First-principles data

La2Mo3S12 [P-421m] by r2SCAN => mean atomic volume 32.5 Å^3/atom
orthorhombic Zn₂Br₂ClF (010) [Cmc2₁] by r2SCAN => E_vac − E_VBM 6.88 eV
tetragonal Fe₂Rh₃Pd [P4/mmm] by r2SCAN => mean atomic volume 13.6 Å^3/atom
trigonal HfCu₂As₂ (011̄3) [P3̄m1] by r2SCAN => surface energy 0.64 J/m2
tetragonal RbAl₆O₂N₅ [P4̄m2] by r2SCAN+rVV10 => mean atomic volume 11.4 Å^3/atom
orthorhombic BiHf₇Si₇BO₃₂ (120) [Pmm2] by r2SCAN+rVV10 (remark: may be polar) => surface energy 1.63 J/m2
tetragonal SrCaTiGeO₆ [I4̄] by HSE06 => calculated direct gap E_g^dir 4.64 eV, calculated electronic band gap E_g with SOC included 4.63 eV, density 5.17 g/cm^3, ΔE vs. competing phases 49 meV/atom
CuNb2O6 [Pbcn] by r2SCAN (remark: the magnetic order is undecided) => largest atomic magnetic moment 0.70 μ_B, J_s 0.11 T, energy gain of the FM state over the most stable alternative spin configuration 0.0 meV per magnetic atom
tetragonal Cu₂MgGeTe₄ [I4̄2m] by r2SCAN+rVV10 => bulk modulus K 53 GPa
rhombohedral LaIr₃ [R3̄m] by r2SCAN => bulk modulus K 197 GPa
monoclinic CuGeAsTe [C2/m] by r2SCAN+rVV10 => density 5.85 g/cm^3, ΔE vs. competing phases 45 meV/atom, cohesive energy E_c 3.48 eV/atom, density of states at the Fermi level 0.26 per eV per atom
monoclinic Na₇EuBe₈SiO₄(AsO₄)₇ [C2] by PBE0 (remark: the magnetic order is undecided) => largest atomic magnetic moment 6.77 μ_B, J_s 0.12 T
rhombohedral ScMgHfNb₂Al₅ [R3̄m] by PBEsol => magnetization M 0.00 Bohr magnetons per atom
PbSnGe2Se4 [Pm] by r2SCAN => formation energy per atom -0.35 eV/atom
2H-NaTaS₂, anion: S by r2SCAN => ΔE_rxn for hydrolytic decomposition yielding H₂S -0.84 eV per H₂O
RbAg2VSe3S [P1], elements: metals by r2SCAN => lowest E_f (antisite pair) 1.14 eV